DFT results

DFT (PBEsol) gives a neutral Y-on-In antisite (Y(In)) (site 3 of 3) in In8AuY2 (Cmmm) (periodic cell with 33 atoms) a density of states within about 0.4 eV of the Fermi level of 0.432 states/eV per atom.

r2SCAN meta-GGA predicts that a neutral Ir vacancy defect (Vac(Ir)) (next to 5 Ir, 2 Nb and 6 Ti) in Ir6NbTi5 (Immm) (24-atom host supercell, chemical potentials taken from the elemental phases) has a formation energy of 3.1 eV.

DFT-LDA gives a neutral interstitial O atom (O(i)) in Cr5V3 (P4/mmm) (periodic cell with 32 atoms) a density of states within about 0.4 eV of the Fermi level of 0.673 states/eV per atom.

r2SCAN meta-GGA gives a (10-11) slab of Y2C electride (R-3m) (slab thickness = 12.2 Å) a density of states within about 0.2 eV of the Fermi level of 0.831 states/eV per atom.

PET-OMAD-S (machine-learned potential) predicts that a Nb atom occupying a Pt lattice site (Nb(Pt)) in PtTe (R-3m) (1 out of 14) (remark: doubtful: it includes the strain energy of another functional's geometry) has a substitution energy of 0.1 eV.

DFT (PBEsol) predicts that Nb2Mo3Si10 (Fmmm) has a density of states within about 0.4 eV of the Fermi level of 0.246 states/eV per atom, a shear modulus (Hill average) of 162.2 GPa, a Young's modulus (Hill average) of 384.4 GPa, a Poisson's ratio (Hill average) of 0.185, a longitudinal speed of sound in a polycrystal of 8.311 km/s and a transverse speed of sound in a polycrystal of 5.165 km/s.

r2SCAN meta-GGA predicts that Ga2CuTi6 (P-62m) has a volume of 16 Å³ per atom.

DFT (PBEsol) gives a neutral Al vacancy (site 2 of 4) in Rh2Ni5Al7 (P2/m) (28-atom cell, from the pure elements) a formation energy of 2.8 eV.

r²SCAN+D3(BJ)+SOC gives V6PtIn (Pm-3) a density of states within about 0.4 eV of the Fermi level of 1.141 states/eV per atom.

DFT (PBEsol) gives a Cu atom occupying a Zn lattice site (Cu(Zn)) in ZnCaSi (P6_3/mmc) (1 out of 8) a substitution energy of 0.1 eV.

r2SCAN meta-GGA predicts that Ni substituting for Sb (3-fold site) in Sb2AsS2 (C2/m) (1 in 12) (remark: doubtful: it includes the strain energy of another functional's geometry) has a substitution energy of 1.4 eV.

r2SCAN meta-GGA gives the (110) surface of Ag2PdCoF6 (P-1) (12.8 Å film) a work function of 6.3 eV.

PET-OMat-S (machine-learned potential) predicts that a neutral Cu-on-Ni antisite (Cu(Ni)) in Cu3Ni3S8 (R-3m) (28-atom host supercell, chemical potentials taken from the elemental phases) has a formation energy of 1.0 eV.

DFT (PBEsol) gives Nb3Sc6Li2NaN12 (Fmm2) a mean electron effective mass of 0.50 electron masses.

vdW-DF-cx gives a neutral Ti-on-I antisite defect in TiS2I2 (C2/m) (30-atom cell, from the pure elements) (remark: doubtful: it includes the strain energy of another functional's geometry) a formation energy of 2.5 eV.

r2SCAN meta-GGA gives a Sr atom occupying a La lattice site (Sr(La)) (site 3 of 4) in LaP2 (Cc) (1 out of 8) a lattice constant a of 12.62 Å, a lattice constant b of 14.04 Å, a lattice constant c of 8.898 Å, a mean distance from the doped site to its 10 nearest neighbours of 3.161 Å and a change in volume per atom of 0.710 %.

r2SCAN meta-GGA gives YbLiS2 (R-3m) a lattice constant a of 3.858 Å and a lattice constant c of 18.29 Å. Experiment gives YbLiS2 (R-3m) a = 3.842, c = 18.54 Å (α-NaFeO2 type, X-ray diffraction).

DFT (PBEsol) gives chalcopyrite GaCuS2 an onset of strong absorption (10 per μm) of 2.125 eV, a reflectance at 589 nm of 32.17 %, a refractive index at 589 nm of 3.566, an extinction coefficient at 589 nm of 0.425, a refractive index at 193 nm of 2.510 and an extinction coefficient at 193 nm of 2.232. When it is measured, the refractive index is 2.67 (chalcopyrite).

r²SCAN+D3(BJ) predicts that a (11-20) slab of Ru3Nb2Ti (P-3m1) (slab thickness = 8.8 Å) has a theoretical band gap of 0.0 eV.

r²SCAN+rVV10 gives a (110) slab of full-Heusler SnPd2Mn (slab thickness = 6.7 Å) (remark: doubtful) a spin polarisation near the Fermi level of -9.34 %.

DFT (PBEsol) predicts that BiIr4As3S4 (R3) has a formation energy of -0.5 eV per atom.

DFT (PBEsol) gives a neutral Ag vacancy in AgFeI4 (I-4) (30-atom cell, from the pure elements) (remark: not the ground state) a formation energy of 0.7 eV.

SevenNet-0 (machine-learned potential) gives Nb2YO6 (C2/m) a formation energy of -2.8 eV per atom.

MACE-MPA-0 (machine-learned potential) gives the (100) surface of Au2Ag (Pnma) (5.8 Å film) a surface energy of 0.8 J/m².